Task: estimate the MN15 result for MgCdTe2 [P1] (Cm order with 58% unlike pairs) (remark: doubtful: it includes the strain energy of another functional's geometry).
Answer: energy per atom referenced to the Pmc21 atomic arrangement -0.130 meV per atom

Q: What does PBEsol give for AsIn$_{2}$Sb [#1]?
A: The energy per atom referenced to the Pmc21 atomic arrangement is 7.321 meV per atom.